DFT (r2SCAN) run on Co3Pt (space group Cmmm) finished: volume per atom = 12.3 Å³ per atom